Simulation summary

rVV10 predicts that C24H15F6O8PTe8 (No. 2) has an energy of formation of -0.36 eV/atom.
PBEsol gives SiO2 (No. 182) (-0.8% uniaxial strain along [11-20]) a hole mass (harmonic mean over directions) of 1.666 m_e, a median energy of the optical transitions of 12.85 eV, an energy relative to the unstrained cell of 0.356 meV/atom and a uniaxial stress, positive in tension of -0.550 GPa.